Simulation summary

When ZrGe3O8 in P2/m is calculated with LDA, the mean distance between the germanium site and the 6 closest atoms is 1.901 Å. When HfGeN2 in C2/m is calculated with r2SCAN, the mean distance between the germanium site and the 6 closest atoms is 2.514 Å.